Calculated properties

With RPBE ΔSCF on r2SCAN+rVV10 geometries, we obtain for a C atom (in CO; bonded to O, and to Ir of the surface) of reacted Co(CO)3(NO) (split into C2CoNO3 (on Ir) and CO (on Ir)) on bare Ir(111) (coverage 0.98 per nm²) (remark: not checked against measurements; other products may be lower) a C 1s BE shift (adsorbate-free surface WF added, ref. C bound to O and Co in Co(CO)3(NO) gas) of -2.20 eV.
With PBEsol, we obtain for the band of the Y-O stretch of O bonded to Mo and Y (mixed with the Mo-Cl stretch of Cl bonded to Mo; one mode per cell) at the reacting site after the step O-H* + MoO2Cl2 → O-MoO2Cl* + HCl on (111)-oriented bixbyite Y2O3 with a hydroxylated surface (bridging OH: 3.1 nm⁻²) (A_cell = 1.9 nm²) (remark: the product may have lower forms) a mean length of the bonds involved in the stretch of 2.411 angstrom.
With r2SCAN+rVV10, we obtain for ruthenocene on clean Re(0001) (intact molecule, surface coverage 0.95 nm^-2) (remark: partly dissociated, with a bond stretched by over 18%; at best metastable, as a reacted form is lower in r2SCAN+rVV10) a closest bonding distance of adsorbate Ru to surface Re of 2.56 angstrom, a closest bonding distance of adsorbate C to surface Re of 2.29 angstrom, a largest adsorption-induced change in Ru-C bond length of 2.416 angstrom, a largest adsorption-induced change in C-C bond length of 0.079 angstrom and a largest adsorption-induced change in C-H bond length of 0.016 angstrom.
With RPBE + transition-state theory with r2SCAN vibrations, we obtain for Al3Hf (I4/mmm) (D0_22 structure, 0.2 at.% excess Hf) (remark: the same calculation in r2SCAN missed its lab check on diffusion in compounds; a lower path may exist) an activation energy for net-transport (non-tracer) diffusion of Al in the basal plane at 300 °C of 2.27 eV, a common logarithm of the basal-plane net-transport diffusivity (not the tracer value) of aluminum in cm²/s at 100 °C of -32.1, a common logarithm of the basal-plane net-transport diffusivity (not the tracer value) of aluminum in cm²/s at 300 °C of -21.5 and a common logarithm of the basal-plane net-transport diffusivity (not the tracer value) of aluminum in cm²/s at 400 °C of -18.5.
With ωB97M-V/C-PCM//B3LYP-D4, we obtain for Si-N bond scission by aqueous HF in SiF3-NHSiF3 (a model cluster for Si3N4) (plus 3 explicit H2O, etchant conc. 1 M, proceeding associatively on a path other than the lowest found) (remark: this method missed its lab check; ωB97M-V's Si-N barriers are far below those from measured etch rates) an activation free energy at 25 °C (largest rise from the reactants or any earlier minimum) of 29.8 kJ/mol.
Calculations on the complex formed by a nitrogen substitutional and a selenium substitutional (N_Si–Se_Si) in elemental silicon (Si) (charge 0, spin 1/2, about C3v symmetry, nucleus: Si with 1 N at 1.83 Å and 3 Si at 2.36 to 2.43 Å, 4.62 Å from the atom with the most spin, mean of 3 alike) with PBEsol on HSE06 geometries (remark: the cell is far too small for this state; sensitive to the k-mesh; rough, as it's sensitive to the k-mesh; the isotropic part lacks core polarization) yield a ²⁹Si a_iso of -3.79 MHz and an A_dip(²⁹Si) (A∥ = A_iso + 2A_dip) of -1.23 MHz.
With r2SCAN+rVV10, we obtain for Zn adatom on a freestanding 2H-WS2 monolayer a stable charge state at midgap Fermi level of 0.00 e.
Calculations on the NH3-aided breaking of the Si-Si bond by H2O under aqueous conditions in silicon modeled as the cluster SiF3-SiH3 (plus 3 explicit H2O, etchant conc. 1 M, proceeding associatively) with r2SCAN-D4/SMD//B3LYP-D4 (remark: this method missed its lab check) yield a relative Gibbs energy of the pre-reactive complex (25 °C, separated reactants as zero) of 24.4 kJ/mol, a Gibbs free energy of the first transition state (Si-O bond formation and 2 H transfers) relative to the separated reactants at 25 °C of 25.9 kJ/mol, a Gibbs energy change from the separated reactants to the first intermediate (adduct) at 25 °C of -36.4 kJ/mol, a ΔG_TS2 (Si-Si breaking, T = 25 °C, relative to the free reactants) of 35.5 kJ/mol, a ΔG of the second intermediate vs. separated reactants (bond broken, new group bound to the center, 25 °C) of 18.2 kJ/mol and a ΔG(TS3, 2 H transfers) vs. separated reactants at 25 °C of 12.1 kJ/mol.
Calculations on the complex formed by titanium at the zirconium position and the fluorine interstitial (Ti_Zr–F_i) in monoclinic zirconium(IV) oxide (global-minimum configuration found for each charge state) with HSE06 (remark: the supercell may bias an open shell's anisotropy; not checked against measurements) yield a ΔE_f (q = -2, E_F = E_VBM) at a hydrostatic volume change ΔV/V_0 = -1.5% of 12 meV, a ΔE_f (q = -2, E_F = E_VBM) at a hydrostatic volume change ΔV/V_0 = +1.5% of 25 meV, an E_form(ε_biax = -2%) − E_form(ε_biax = 0), (001) plane, q = -2, E_F = E_V of 117 meV, an E_form(ε_biax = +2%) − E_form(ε_biax = 0), (001) plane, q = -2, E_F = E_V of -50 meV, a formation energy change ΔE_form at the VBM for defect charge -2 (uniaxial stress ∥ [100], -1% strain) of 16 meV and a formation energy change ΔE_form at the VBM for defect charge -2 (uniaxial stress ∥ [100], +1% strain) of -12 meV.
With HSE06, we obtain for I adatom on a freestanding 2H-MoSe2 monolayer (remark: a charge is only barely stable) a stable charge state at midgap Fermi level of 0.00 e, a largest stable q (signed) of 1 e and a most negative stable charge state of -1 e.
Calculations on an O atom (bonded to 1 In, 1 Ga and 2 Zn at 1.83 to 2.26 Å) in amorphous In-Ga-Zn oxide (In:Ga:Zn = 2:1:1) (defect-free, quenched sample 8) with r2SCAN (remark: such values missed their lab check; a learned potential made the glass) yield a ¹⁷O C_Q of 3.43 MHz and an EFG asymmetry parameter η of 0.57.
Calculations on the tantalum interstitial (Ta_i) in diarsenic triselenide (As2Se3) (C2/m) with DD-RSH-CAM (remark: a lower state may be missing; the guest may have taken a host atom's site; spin-orbit coupling matters here, and is left out; less sure for a partly filled d or f shell; a charge may not be stable; an unsure finite-size correction; this method missed its lab check) yield a charge-state transition level (5+/3+) referenced to the VBM of 0.12 eV and a charge-state transition level (5+/3+) under the CBM of 0.82 eV.